Task: estimate the r2SCAN meta-GGA result for Pb4SSeTe2 (C2/m).
Answer: lattice constant a 14.76 Å, unit-cell parameter b 4.458 Å, c-axis length 7.720 Å, ρ 7.932 g/cm^3, mean distance to the closest neighbouring atom 3.092 Å and angle β between the conventional lattice vectors a and c 100.0 deg